First-principles data

| Compound | Space group | Case | Theory | Remark | Result |
|---|---|---|---|---|---|
| H-covered GaN(0001)-2×2 with N adatoms | - | reaction SiH2Cl2(g) + H* → SiH2Cl* + HCl(g) (exchange with a surface group; the molecule's Cl atom bonds to the surface group's H atom, and the rest of the molecule stays on the surface) at a surface N adatom, 1.05 nm² cell | rev-vdW-DF2//r2SCAN+rVV10 | not checked against measurements; a higher saddle may lie on the way; the saddle covers only a later part of the step; the saddle covers only part of the step; the saddle may be that of another motion | energy barrier of the reverse surface reaction, from adsorbed products 0.03 eV |
| amorphous ZrF₄ | - | reaction Zr* + 4 F* + 3 Hhfac(g) → Zr vacancy + ZrF(hfac)3(g) + 3 HF(g) at a top Zr atom (originally bonded to 6 F), cell area 1.39 nm² | HSE06-D3(BJ)//r2SCAN+rVV10 | r2SCAN+rVV10 missed its lab check on which materials etch; one site of one small amorphous model | overall reaction energy per removed atom 2.36 eV |
| HfZrO4 | Pc | Ti on Hf's site next to interstitial H, polar orthorhombic phase, Hf and Zr in alternate (001) planes, charge 0, spin 1/2, about C1 symmetry, nucleus: H with 1 O at 0.97 Å, 1 Ti at 2.30 Å and 1 Zr at 2.44 Å, part of the defect, 2.3 Å from the atom with the most spin | HSE06 | - | weakest principal component of the ¹H hyperfine interaction -1.96 MHz; middle principal ¹H HFC value by magnitude -2.71 MHz; ¹H A-tensor principal component of greatest magnitude 18.1 MHz |
| aminated m-HfO₂(001) with 3.8 bridging NH₂/nm² and 3.8 bridging OH/nm² | - | surface Hf atom (bonded to 5 O and N, and to O of the adsorbate; 1.2 Å below the adsorbate-free surface's top heavy atom) beside intact adsorbed CO2, at a coverage of 0.95/nm² | r2SCAN ΔSCF on r2SCAN+rVV10 geometries | its lab check passed, but had no case like this; the surface is metastable, as it has a lower form; its calibration, in a metal, may not carry over; at best metastable, as a reacted form is lower; less sure for a transition metal in a compound | binding energy Eb of the hafnium 4f7/2 level with respect to the vacuum level of the surface without adsorbates (calibrated to one measured line) 20.85 eV |